Simulation summary

formula & symmetry & case & method & result \\
\hline
monoclinic tantalum niobium molybdenum carbide Ta$_4$NbMo$_2$C$_7$ & Cm & Mn$_\text{Mo}$ (site 1 of 2), 1 in 6 & PBEsol+DMFT & largest lasting moment of a d shell in the paramagnet 2.765 μB; largest instantaneous moment of a d shell 3.128 μB \\
Zr2NbSi2 & P4/mbm & - & PBEsol+DMFT & largest lasting moment of a d shell in the paramagnet 0.081 μB; largest instantaneous moment of a d shell 1.744 μB \\
tetragonal ordered Zr$_{0.8}$Ti$_{0.2}$C & I4/mmm & - & PBEsol+DMFT & largest lasting moment of a d shell in the paramagnet 0.034 μB; largest instantaneous moment of a d shell 1.475 μB; mass enhancement of the quasiparticles 1.010 \\
orthorhombic Zr$_2$Co$_2$Sn intermetallic & Cmmm & - & PBEsol+DMFT & largest lasting moment of a d shell in the paramagnet 0.168 μB; largest instantaneous moment of a d shell 1.427 μB; mass enhancement of the quasiparticles 1.230 \\
orthorhombic molybdenum bismuth oxide MoBiO$_4$ (010) surface & Pnc2 & 5.4 Å film & PBEsol+DMFT & largest lasting moment of a d shell in the paramagnet 0.771 μB; largest instantaneous moment of a d shell 1.634 μB \\
tetragonal potassium titanium tungsten nitride K$_2$TiWN$_4$ & I$\bar{4}$ & - & PBEsol+DMFT & largest lasting moment of a d shell in the paramagnet 0.000 μB; largest instantaneous moment of a d shell 1.354 μB \\
monoclinic cobalt ruthenium phosphide CoRuP$_2$ (001) surface & P2$_1$/m & 5.8 Å film & PBEsol+DMFT & largest lasting moment of a d shell in the paramagnet 0.119 μB; largest instantaneous moment of a d shell 1.470 μB; mass enhancement of the quasiparticles 1.187 \\
cubic HfCoNi$_4$ intermetallic & F$\bar{4}$3m & - & PBEsol+DMFT & largest lasting moment of a d shell in the paramagnet 1.536 μB; largest instantaneous moment of a d shell 1.814 μB \\